compound & system & theory & remark & energy cost of releasing the etch product from the surface into the gas phase [eV] \\
\hline
α-AlF3(11-20) & reaction Al(acac)3* → Al vacancy + Al(acac)3(g) at a top Al atom (originally bonded to 5 F), 1.39 nm² cell & rev-vdW-DF2//r²SCAN+rVV10 & not checked against measurements; a state may be metastable & 3.61 \\
fluorinated In$_2$O$_3$(111) surface of the bixbyite phase at a F coverage of 3.4 nm⁻² & reaction In(HCOO)* + 2 F* → In vacancy + InF2(HCOO)(g) at a top In atom (originally bonded to 3 O and 3 F), cell area 1.78 nm² & ωB97M-V//r²SCAN+rVV10 & not checked against measurements; a state may be metastable & 6.17 \\
non-crystalline HfO$_2$ with 6.7 F atoms per square nanometre & reaction HfBr3* + F* → Hf vacancy + HfFBr3(g) at a top Hf atom (originally bonded to 5 F and 1 O), cell area 1.19 nm² & r²SCAN+rVV10 & not checked against measurements; a state may be metastable; one patch of a glass that a learned potential made; the surface is metastable, as it has a lower form & 4.13 \\
Al$_2$O$_3$(0001) (α phase, bare surface) & reaction AlCl3(PMe3)2* + 3 H* (on O) → Al vacancy holding 3 H + AlCl3(PMe3)2(g) at a top Al atom (originally bonded to 3 O), cell area 1.37 nm² & HSE06-D3(BJ)//r²SCAN+rVV10 & not checked against measurements; a state may be metastable & 2.78 \\
fluorinated anatase TiO$_2$(101), with 10.3 F per nm² & reaction Ti(CH3)4* → Ti vacancy + Ti(CH3)4(g) at a top Ti atom (originally bonded to 4 O and 2 F), cell area 1.16 nm² & r²SCAN+rVV10 & not checked against measurements; a state may be metastable & 1.96 \\
fluorinated ZnO(10-10) in the wurtzite structure, 11.9×10¹⁴ F/cm² & reaction Zn(TMEDA)* + 2 F* → Zn vacancy + ZnF2(TMEDA)(g) (TMEDA = tetramethylethylenediamine) at a top Zn atom (originally bonded to 4 F and 1 O), cell area 1.34 nm² & RPBE//r²SCAN+rVV10 & not checked against measurements; a state may be metastable; the surface is metastable, as it has a lower form & 0.20 \\
(10-14) facet of MnCl$_2$ & reaction Mn(NH3)2* + 2 Cl* → Mn vacancy + MnCl2(NH3)2(g) at a top Mn atom (originally bonded to 5 Cl), cell area 1.58 nm² & RPBE//r²SCAN+rVV10 & not checked against measurements & 0.61 \\
β-ZrF$_4$(-111) slab & reaction Zr(CH3)* + 3 F* → Zr vacancy + ZrF3(CH3)(g) at a top Zr atom (originally bonded to 6 F), cell area 1.80 nm² & RPBE//r²SCAN+rVV10 & not checked against measurements & 0.31 \\
CoCl2(10-14) & reaction CoI* + Cl* → Co vacancy + CoClI(g) at a top Co atom (originally bonded to 5 Cl), 1.49 nm² cell & ωB97M-V//r²SCAN+rVV10 & not checked against measurements & 3.06 \\
(01-12) facet of InF$_3$ & reaction InH2* + F* → In vacancy + InH2F(g) at a top In atom (originally bonded to 6 F), cell area 1.17 nm² & r²SCAN+rVV10 & not checked against measurements; a state may be metastable & 3.32 \\
MgCl2(10-14) & reaction Mg(Me2amd)* + Cl* → Mg vacancy + MgCl(Me2amd)(g) (Me2amd = N,N'-dimethylacetamidinate) at a top Mg atom (originally bonded to 5 Cl), 1.56 nm² cell & r²SCAN+rVV10 & not checked against measurements & 3.08 \\
fluorinated beta-Ga$_2$O$_3$(010), 11.6 F/nm² & reaction Ga(CH3CN)* + 3 F* → Ga vacancy + GaF3(CH3CN)(g) at a top Ga atom (originally bonded to 3 F and 2 O), cell area 1.37 nm² & RPBE//r²SCAN+rVV10 & not checked against measurements; the surface is metastable, as it has a lower form & 2.07 \\